compound & system & method & shortest bond from adsorbate Ru to surface Ru [Å] & shortest bond from adsorbate C to surface Ru [Å] & longest C-C bond length within the adsorbate [Å] & longest Ru-C bond length within the adsorbate [Å] & longest Ru-H bond length within the adsorbate [Å] & longest C-H bond length within the adsorbate [Å] \\
\hline
Ru(cyclo[CH2CHCHCHCHCH])(cymene) adsorbed on Ru(0001) & cymene: p-cymene & rev-vdW-DF2 & 2.37 & 2.13 & 1.54 & 2.45 & 1.92 & 1.20 \\